Computed values

ScRh$_{3}$O$_{6}$ (space group P-3m1)
functional: r²SCAN
largest atomic magnetic moment: 0.65 μ_B
saturation magnetization: 0.00 T
absolute DOS spin polarization at E$_{F}$: 0.00 %
E(lowest non-FM order) − E(FM): -17 meV per magnetic atom

Sr2Ti2RuN5 (space group Immm)
functional: r²SCAN
remark: the magnetic order is undecided
largest atomic magnetic moment: 0.22 μ_B
saturation magnetization: 0.00 T
absolute DOS spin polarization at E$_{F}$: 0.00 %
E(lowest non-FM order) − E(FM): -2 meV per magnetic atom

Ba$_{2}$Fe$_{3}$PdAs$_{4}$ (space group P4$_{2}$/mcm)
functional: r²SCAN
largest atomic magnetic moment: 2.99 μ_B
saturation magnetization: 0.12 T
absolute DOS spin polarization at E$_{F}$: 49 %
E(lowest non-FM order) − E(FM): -243 meV per magnetic atom

GeReO$_{4}$ (space group Cmmm)
functional: r²SCAN
largest atomic magnetic moment: 1.26 μ_B
saturation magnetization: 0.00 T
E(lowest non-FM order) − E(FM): -161 meV per magnetic atom

CuCoAuSe3 (space group P4/nmm)
functional: r²SCAN+rVV10
largest atomic magnetic moment: 1.58 μ_B
saturation magnetization: 0.00 T
absolute DOS spin polarization at E$_{F}$: 0.00 %
E(lowest non-FM order) − E(FM): -53 meV per magnetic atom

Li3Nb2O6 (space group R32)
functional: r²SCAN
largest atomic magnetic moment: 0.27 μ_B
saturation magnetization: 0.11 T
absolute DOS spin polarization at E$_{F}$: 76 %
E(lowest non-FM order) − E(FM): 6 meV per magnetic atom

Ba$_{2}$Ni$_{2}$O$_{5}$ (space group R32)
functional: r²SCAN+U
largest atomic magnetic moment: 1.81 μ_B
saturation magnetization: 0.00 T
E(lowest non-FM order) − E(FM): -92.5 meV per magnetic atom

Cu$_{2}$ZnRuO$_{4}$ (space group C2/c)
functional: r²SCAN
remark: the magnetic order is undecided
largest atomic magnetic moment: 1.14 μ_B
saturation magnetization: 0.00 T
absolute DOS spin polarization at E$_{F}$: 0.00 %
E(lowest non-FM order) − E(FM): -2.9 meV per magnetic atom

SrMn3S4 (space group P3121)
functional: r²SCAN
remark: the magnetic order is undecided
largest atomic magnetic moment: 4.15 μ_B
saturation magnetization: 0.11 T
E(lowest non-FM order) − E(FM): -166.2 meV per magnetic atom

Na2NiSc2O5 (space group R3m)
functional: r²SCAN
remark: the magnetic order is undecided
largest atomic magnetic moment: 1.60 μ_B
saturation magnetization: 0.21 T

Sc2V3Sb4 (space group Cm)
functional: r²SCAN+rVV10
largest atomic magnetic moment: 2.16 μ_B
saturation magnetization: 0.01 T
absolute DOS spin polarization at E$_{F}$: 5 %

YFeAsO$_{6}$ (space group P312)
functional: r²SCAN+U+rVV10
largest atomic magnetic moment: 1.79 μ_B
saturation magnetization: 0.00 T
E(lowest non-FM order) − E(FM): -1 meV per magnetic atom

iron(III) fluoride (space group P2$_{1}$/m)
functional: r²SCAN+U
largest atomic magnetic moment: 4.09 μ_B
saturation magnetization: 0.00 T
E(lowest non-FM order) − E(FM): -120 meV per magnetic atom
experiment: FeF3 (R-3c): saturation magnetisation = 0.004 T (300 K); FeF3 (pyrochlore, Fd-3m): ordered moment = 3.32 μB (for Fe, neutron diffraction)

Fe$_{2}$CoAl$_{5}$ (space group P4/mmm)
functional: r²SCAN
remark: the magnetic order is undecided
largest atomic magnetic moment: 0.87 μ_B
saturation magnetization: 0.08 T
absolute DOS spin polarization at E$_{F}$: 14 %
E(lowest non-FM order) − E(FM): 0.0 meV per magnetic atom

TaMnCo2 (space group Fm-3m)
functional: r²SCAN
largest atomic magnetic moment: 3.56 μ_B
saturation magnetization: 1.33 T
absolute DOS spin polarization at E$_{F}$: 81 %
E(lowest non-FM order) − E(FM): 115 meV per magnetic atom

MnCu$_{2}$ (space group Pmma)
functional: r²SCAN
largest atomic magnetic moment: 3.68 μ_B
saturation magnetization: 0.00 T
absolute DOS spin polarization at E$_{F}$: 0.00 %
E(lowest non-FM order) − E(FM): -277 meV per magnetic atom

Bi$_{2}$Mn$_{2}$O$_{7}$ (space group Fd-3m)
functional: r²SCAN+U
largest atomic magnetic moment: 2.69 μ_B
saturation magnetization: 0.00 T
E(lowest non-FM order) − E(FM): -6 meV per magnetic atom

MgMnFe$_{4}$O$_{8}$ (space group R3m)
functional: r²SCAN+U
largest atomic magnetic moment: 4.04 μ_B
saturation magnetization: 0.00 T
E(lowest non-FM order) − E(FM): -155.1 meV per magnetic atom

La$_{2}$MnIrN$_{4}$ (space group Pnma)
functional: r²SCAN
largest atomic magnetic moment: 1.92 μ_B
saturation magnetization: 0.00 T
absolute DOS spin polarization at E$_{F}$: 0.00 %
E(lowest non-FM order) − E(FM): -22 meV per magnetic atom

Fe3O4(OH)·2H2O (space group Cc)
functional: r²SCAN+U+rVV10
largest atomic magnetic moment: 3.91 μ_B
saturation magnetization: 0.00 T
E(lowest non-FM order) − E(FM): -200 meV per magnetic atom

ScAgPb (space group P6$_{3}$/mmc)
functional: r²SCAN
remark: the magnetic order is undecided
largest atomic magnetic moment: 0.33 μ_B
saturation magnetization: 0.00 T
absolute DOS spin polarization at E$_{F}$: 0.00 %
E(lowest non-FM order) − E(FM): -3.9 meV per magnetic atom

Sr2Mn2AsP2H (space group Cmcm)
functional: r²SCAN
largest atomic magnetic moment: 3.93 μ_B
saturation magnetization: 0.00 T
E(lowest non-FM order) − E(FM): -339 meV per magnetic atom

CsKCoH$_{3}$ (space group C2/m)
functional: r²SCAN
largest atomic magnetic moment: 1.55 μ_B
saturation magnetization: 0.00 T
E(lowest non-FM order) − E(FM): -2 meV per magnetic atom

MgCr$_{2}$As$_{2}$ (space group P4$_{2}$/nmc)
functional: r²SCAN+rVV10
largest atomic magnetic moment: 3.07 μ_B
saturation magnetization: 0.00 T
absolute DOS spin polarization at E$_{F}$: 0.00 %
E(lowest non-FM order) − E(FM): -86 meV per magnetic atom

ReMnC (space group P6$_{3}$mc)
functional: r²SCAN
largest atomic magnetic moment: 1.25 μ_B
saturation magnetization: 0.00 T
absolute DOS spin polarization at E$_{F}$: 0.00 %
E(lowest non-FM order) − E(FM): -21 meV per magnetic atom

Mg$_{3}$MnVO$_{5}$ (space group Cm)
functional: r²SCAN+U
largest atomic magnetic moment: 4.20 μ_B
saturation magnetization: 0.00 T
E(lowest non-FM order) − E(FM): -118 meV per magnetic atom

LuMgTiH$_{7}$ (space group P-1)
functional: r²SCAN+rVV10
largest atomic magnetic moment: 0.67 μ_B
saturation magnetization: 0.00 T
absolute DOS spin polarization at E$_{F}$: 0.00 %
E(lowest non-FM order) − E(FM): -36 meV per magnetic atom

AgCuPdO2 (space group P2)
functional: r²SCAN
largest atomic magnetic moment: 0.58 μ_B
saturation magnetization: 0.00 T
absolute DOS spin polarization at E$_{F}$: 0.00 %

Li$_{7}$MgMn$_{6}$Se$_{7}$Br$_{7}$ (space group P3)
functional: r²SCAN+U+rVV10
largest atomic magnetic moment: 4.39 μ_B
saturation magnetization: 0.00 T
E(lowest non-FM order) − E(FM): -44 meV per magnetic atom

Cu$_{2}$WReO$_{6}$ (space group R-3)
functional: r²SCAN+U
largest atomic magnetic moment: 1.21 μ_B
saturation magnetization: 0.00 T
E(lowest non-FM order) − E(FM): -103 meV per magnetic atom

CuPt3CrS5 (space group P-1)
functional: r²SCAN+rVV10
remark: the magnetic order is undecided
largest atomic magnetic moment: 2.82 μ_B
saturation magnetization: 0.00 T
absolute DOS spin polarization at E$_{F}$: 22 %
E(lowest non-FM order) − E(FM): -1 meV per magnetic atom

Ca2Cu3Mn3Tc8O24 (space group Pmmm)
functional: r²SCAN+U
remark: the magnetic order is undecided
largest atomic magnetic moment: 4.09 μ_B
saturation magnetization: 0.11 T
E(lowest non-FM order) − E(FM): -183 meV per magnetic atom